Simulation summary

Crystal & Case & Theory & Shortest Ba–N bond distance between the central atom and a ligand [angstrom] & Longest center-to-ligand Ba-N distance [angstrom] & IAO charge on the central Ba [e] & net atomic charge of the central barium atom by Bader partitioning [e] \\
\hline
gaseous Ba(triaz)2 & triaz: 1,3-diisopropyltriazenido & PBE0-D3(BJ) & 2.609 & 2.653 & 1.74 & 1.60 \\